[r²SCAN+rVV10] bare Co(0001) surface, surface Co atom (bonded to 9 Co, and to I of the adsorbate; level with the adsorbate-free surface's top heavy atom; one of 3 alike) beside reacted HI (split into I (on Co) and H (on Co)), θ = 1.19 nm⁻² (remark: other products may be lower): minimum bond distance r_min(Co–Co) = 2.40 Å, largest bond length d(Co–Co) = 2.54 Å, bond length between surface Co and adsorbate I = 2.62 Å